First-principles data

Q: What does DFT-HSE06 give for OsSbTe (P2$_1$/c)?
A: The theoretical least direct gap is 1.97 eV.

Task: estimate the DFT-r2SCAN result for Co$_8$Zn$_4$Ga$_3$Ge (C2/m).
Answer: shear modulus 89 GPa and Young's modulus 223 GPa

Q: What does DFT-HSE06 give for NaCuZrS$_3$ (Cmcm)?
A: The volume is 19.7 Å³/atom.

Q: What does DFT-r2SCAN give for Ti$_7$WAl$_{24}$(100) (P4/mmm)?
A: The surface energy is 1.94 J/m2.

Task: estimate the DFT-r2SCAN result for Hf$_2$Te$_3$ (R$\bar{3}$).
Answer: volume 28.1 Å³/atom

Q: What does DFT-r2SCAN give for SrZn$_2$As$_2$ (Pnma)?
A: The volume is 21.9 Å³/atom.

Task: estimate the DFT-r2SCAN result for Zr4Ta2C5 (P-3m1).
Answer: energy of formation -0.84 eV/atom

Q: What does r2SCANh give for Cu$_2$HgGeSeS$_3$ (Cm)?
A: The net moment is 0.00 μB/atom.

Task: estimate the DFT-r2SCAN result for a (100)-oriented surface of CoP$_3$ (cobalt triphosphide) (Im$\bar{3}$) (no spin).
Answer: surface energy 1.49 J/m2

Task: estimate the r2SCAN+rVV10 result for the (100) surface of MnRh4In3 (P4/mmm).
Answer: surface energy 1.85 J/m2

Task: estimate the DFT-r2SCAN result for a neutral nitrogen vacancy in Be$_2$PN$_3$ (Cmc2$_1$) (N-rich).
Answer: defect formation energy 4.62 eV

Q: What does PBE0 give for fergusonite LaNbO4 (C2/c)?
A: The net moment is 0.00 μB/atom.

Q: What does DD-r2SCANH with spin-orbit coupling give for PtSe$_2$ (platinum(IV) selenide) (R$\bar{3}$m)?
A: The theoretical band gap is 0.74 eV.
In experiments on PtSe2 (1T, P-3m1), the band gap is 0.62 eV (film, bilayer, scanning tunneling spectroscopy).

Q: What does DFT-r2SCAN give for Ca$_3$Rh$_4$Sn$_4$ (I$\bar{4}$3m)?
A: The shear modulus is 26 GPa and the Young's modulus is 71 GPa.

Task: estimate the r2SCAN+rVV10 result for RbAlTe$_2$ (I4/mcm).
Answer: energy of formation -0.96 eV/atom

Q: What does DFT-r2SCAN give for HfMoSi(210) (Pnma) (remark: on (210), N next to Hf and Mo, H to Mo)?
A: The barrier to splitting adsorbed NH3 in r2SCAN is 0.79 eV and the transition-state energy for splitting NH3 in r2SCAN is -0.467 eV.